Calculated properties

crystal & symmetry & system & theory & remark & result \\
\hline
LiMgCd₄Zn₅InS₁₂ & P2/m & - & r2SCAN+rVV10 & - & density 4.12 g/cm³; energy above competing phases 48 meV/atom; cohesive energy 3.31 eV/atom \\
CuNbO₃ & R3c & - & DFT-r2SCAN & - & formation energy -2.10 eV/atom \\
Li₂Hf₃N₄ & P6₃/mmc & - & DFT-r2SCAN & - & formation energy -1.61 eV/atom \\
RaBa₁₂O₆(O₂)₇ & I4/mmm & (001) facet & G₀W₀@r2SCAN, with the vacuum from r2SCAN & - & ionisation energy by G0W0 at the most stable face 3.72 eV; electron affinity by G0W0 0.08 eV \\
BiRhWO₆ & P3 & - & DFT-r2SCAN & - & volume 13.1 Å³/atom \\
TlInP₂ & I-42d & - & DFT-r2SCAN & - & formation energy -0.11 eV/atom \\
Pd₃AsSe₂S₃ & P2₁2₁2₁ & - & DFT-r2SCAN & - & shear modulus 30 GPa; Young's modulus 77 GPa \\
defect chalcopyrite CdAl2Te4 & I-4 & Be on Al's site & r2SCAN+rVV10, against HSE06's band edges & - & dopant acceptor level above the valence-band top 0.44 eV; defect's deepest level, from the nearer band edge 0.44 eV \\
Mg₅Tl₂In₁₂Si₅As₄P₂₀ & I-42m & - & DFT-r2SCAN & - & electronic permittivity by r2SCAN 10.05 \\
Pt₄Si₇ & Pnma & - & DFT-r2SCAN & - & volume 16.2 Å³/atom \\
Pd₁₁Ag₂₄Te & Cm & - & DFT-r2SCAN & - & volume 16.7 Å³/atom \\
BaCuSi & P2₁3 & - & DFT-r2SCAN & - & shear modulus 26 GPa; Young's modulus 67 GPa \\
LaAcN₂ & Pna2₁ & (010) facet, atoms: as cut & r2SCAN+rVV10 & - & semilocal ionisation energy 2.65 eV; semilocal electron affinity 1.87 eV \\
Ag₃CdO₄ & P-43n & - & DFT-r2SCAN & - & magnetic moment 0.00 μB/atom \\
Nd₂Se₃ & Pnma & - & HSE06+D3 & 4f moments left out & magnetic moment 0.00 μB/atom \\
Ag2CuTaTe4 & P-42m & (100) surface & DFT-r2SCAN & - & surface energy 0.31 J/m2 \\